Calculated properties

[hybrid DFT (HSE06)] Li2CdTiTe4 in I-42m: theoretical band gap = 1.46 eV
[hybrid DFT (HSE06)] Li31CmPO8Cl15 in P4mm: theoretical band gap = 2.94 eV